Ba2GeP2 (P21/c), Si on P's site, site 4e at 0.24 0.1 0.67 by r²SCAN+rVV10 with HSE06 band edges → trap level Et − Ev (+/0) 0.11 eV, trap depth Ec − Et (+/0) 0.83 eV, trap level Et − Ev (0/-) 0.49 eV, trap depth Ec − Et (0/-) 0.45 eV
rhombohedral Zn4TeSe3 (R3m), Se antisite on the Zn site, 3a site, fractional coordinates 0, 0, 0.49, growth limit where the defect forms most readily by r²SCAN+rVV10 with HSE06 band edges (remark: further charges may be stable) → E_form (EF at midgap) 2.78 eV
(110)-oriented orthorhombic Hg2CdSe2S surface (Cmc21), HgCdSeS-terminated, with Hg2Se2 beneath by r²SCAN+rVV10 → surface energy σ 0.37 J/m²
Sr2Au2Bi (Cmmm), (041) surface, ending in Au over Sr2Bi by r²SCAN+rVV10 → change in distance of the outermost Au atoms from the slab midplane on relaxation -0.11 Å
(110)-oriented tetragonal La5Sn3 surface (I4/mcm), terminated by 2 La, with Sn beneath by r2SCAN meta-GGA → E_vac − EF 2.88 eV
orthorhombic hafnia (Pca21), Ta–La defect pair (Ta_Hf–La_Hf) by r2SCAN meta-GGA → trap level Et − Ev (+/0) 0.00 eV, trap level Et − Ev (0/-) 4.05 eV, trap level Et − Ev (-/3-) 4.42 eV
rhombohedral Ba2CoB6O12 (R-3), neutral vacant Ba site, barium chemical potential at its upper limit by r²SCAN+U → defect formation energy 9.04 eV
ZrCoBi (F-43m), O on Bi's site by r²SCAN with HSE06 band edges → unpaired-spin count for q = -2 1